Computed values

When CsAuI6 (space group P-1) is calculated with r2SCAN+rVV10 shifted to the HSE06 gap, the refractive index n (λ → ∞) is 2.64, the optical permittivity ε_opt is 6.95, the real refractive index (589 nm) is 3.56, the birefringence in the long-wavelength limit is 0.428, the 589 nm birefringence is 0.945 and the direct absorption onset at α = 1 μm⁻¹ is 1.70 eV.

When C9H12BrN3O4S (space group P-1) is calculated with r2SCAN+rVV10 shifted to the HSE06 gap, the refractive index n (λ → ∞) is 1.78, the optical permittivity ε_opt is 3.17, the real refractive index (589 nm) is 1.84, the birefringence in the long-wavelength limit is 0.407, the 589 nm birefringence is 0.523 and the νd is 14.

When C18H11IN2O (space group P-1) is calculated with r2SCAN+rVV10 shifted to the HSE06 gap, the refractive index n (λ → ∞) is 2.04, the optical permittivity ε_opt is 4.15, the real refractive index (589 nm) is 2.22, the birefringence in the long-wavelength limit is 0.763, the 589 nm birefringence is 1.067 and the direct absorption onset at α = 1 μm⁻¹ is 2.78 eV.

When Li3Mg5PbSb3 (space group R3m) is calculated with r2SCAN+rVV10 shifted to the HSE06 gap, the refractive index n (λ → ∞) is 3.21, the optical permittivity ε_opt is 10.3, the real refractive index (589 nm) is 4.12, the birefringence in the long-wavelength limit is 0.099, the 589 nm birefringence is 0.357 and the direct absorption onset at α = 1 μm⁻¹ is 1.39 eV.